Q: What does PBEsol give for a 2-atom Sb cluster on bare TiN(100) (lowest form found, unreacted with the surface) (remark: the same calculation in r2SCAN+rVV10 missed its lab check)?
A: The E_b = [n E_adatom/slab − E_cluster/slab − (n − 1) E_slab]/n is -0.15 eV, the E_(N−1) + E_1 − E_N (adsorbed clusters and isolated adatom) is -0.31 eV and the cohesive energy per atom of the adsorbed cluster, including its bonding to the surface, vs. free atoms (positive = bound) is 2.65 eV.

Task: estimate the HSE06+D3(BJ)//r2SCAN+rVV10 result for Ag_2 cluster on Si(111):H with each top-layer Si atom bonded to one H (best structure from the search, no reaction with the substrate) (remark: the same calculation in r2SCAN+rVV10 missed its lab check).
Answer: E_b = [n E_adatom/slab − E_cluster/slab − (n − 1) E_slab]/n 0.64 eV, E_(N−1) + E_1 − E_N (adsorbed clusters and isolated adatom) 1.29 eV and cohesive energy per atom of the adsorbed cluster, including its bonding to the surface, vs. free atoms (positive = bound) 1.18 eV